{"compound": "barium gold arsenide (BaAuAs)", "space_group": "P63/mmc, #194", "system": "(10-10) slab, outermost layer a half layer of Ba, subsurface AuAs", "method": "r2SCAN+rVV10", "tensile surface stress τ averaged over in-plane directions [N/m]": -0.8}
{"compound": "tetragonal spinel copper manganite", "system": "(001) slab, outermost layer a half layer of Cu, subsurface 2 O", "method": "r2SCAN", "tensile surface stress τ averaged over in-plane directions [N/m]": 3.2}
{"compound": "GeHgS", "space_group": "Pmmn, #59", "system": "(012) slab, outermost layer Ge, subsurface Hg", "method": "r2SCAN+rVV10", "tensile surface stress τ averaged over in-plane directions [N/m]": -0.1}
{"compound": "hafnium copper germanide (HfCuGe)", "space_group": "Pnma, #62", "system": "(100) slab, outermost layer Hf, subsurface Cu", "method": "r2SCAN", "tensile surface stress τ averaged over in-plane directions [N/m]": -0.6}
{"compound": "B2 HfRh", "system": "(110) slab, outermost layer HfRh, subsurface HfRh", "method": "r2SCAN", "tensile surface stress τ averaged over in-plane directions [N/m]": 3.2}
{"compound": "lanthanum iridium germanide (LaIr2Ge2)", "space_group": "P4/nmm, #129", "system": "(101) slab, outermost layer a half layer of La, subsurface IrGe", "method": "r2SCAN", "tensile surface stress τ averaged over in-plane directions [N/m]": 2.3}
{"compound": "C2CaMnO6", "space_group": "R-3, #148", "system": "(01-12) slab, outermost layer a half layer of O, subsurface a half layer of C2O2, a half layer of O and CaMn", "method": "r2SCAN+U", "tensile surface stress τ averaged over in-plane directions [N/m]": 0.5}
{"compound": "Tl6TeO6", "space_group": "R-3", "system": "(10-11) surface, ending in Tl over TlO", "method": "r2SCAN", "tensile surface stress τ averaged over in-plane directions [N/m]": 0.4}
{"compound": "YCo2AsN", "space_group": "Cmcm", "system": "(001) surface, ending in half a plane of YAs over Co", "method": "r2SCAN", "tensile surface stress τ averaged over in-plane directions [N/m]": 1.3}
{"compound": "cubic NiP2", "space_group": "Pa-3", "system": "(110) surface, ending in P over Ni2P2", "method": "r2SCAN", "tensile surface stress τ averaged over in-plane directions [N/m]": 0.9}
{"compound": "AsSSc", "space_group": "Pnma, #62", "system": "(101) slab, outermost layer Sc, subsurface S", "method": "r2SCAN", "tensile surface stress τ averaged over in-plane directions [N/m]": 0.5}
{"compound": "HoPdBi", "space_group": "F-43m", "system": "(110) surface, ending in HoPdBi over HoPdBi", "method": "r2SCAN", "tensile surface stress τ averaged over in-plane directions [N/m]": 1.2}